Calculated properties

c-Si, Pt_Si–Sn_Si, charge +2 by r2SCAN (remark: such values missed their lab check; one k-point can split like atoms by about 0.3 eV; the frozen core may make Si's shifts 10 to 20% too large) => initial-state shift in Si 2p core-electron binding energy (ΔCEBE) from its perfect-crystal value, for a single atom 2.9 Å from the defect center 0.98 eV, initial-state Si 2p core-level binding-energy shift relative to the perfect crystal, averaged over 2 atoms 3.0 Å from the defect center 0.85 eV, initial-state Si 2p core-level binding-energy shift relative to the perfect crystal, averaged over 3 atoms 3.2 Å from the defect center 0.53 eV, initial-state Si 2p core-level binding-energy shift relative to the perfect crystal, averaged over 5 atoms 4.0 Å from the defect center 0.56 eV, initial-state Si 2p core-level binding-energy shift relative to the perfect crystal, averaged over 3 atoms 4.8 Å from the defect center 0.51 eV, initial-state Si 2p core-level binding-energy shift relative to the perfect crystal, averaged over 3 atoms 5.0 Å from the defect center 0.48 eV